r²SCAN with spin-orbit coupling in second variation gives Fe5B2S (I4/mcm, #140) an orbital moment of the most magnetic atom in r2SCAN of 0.039 μB.
r²SCAN+rVV10 gives FeCN3H6S2 (P21/c, #14) a shear modulus of 8 GPa and a Young's modulus of 20 GPa.
r2SCAN meta-GGA gives BaGe2O4 (R-3, #148) a magnetic moment of 0.00 μB/atom.
r²SCAN+rVV10 gives TiTa4Se6S2 (P63/mmc) (remark: the magnetic order is undecided) a largest atomic moment of 0.70 μB, a magnetisation of 0.04 T, a size of the spin polarisation at Fermi level of 14 % and a lead of parallel spins over the best other order of 1.9 meV per magnetic atom.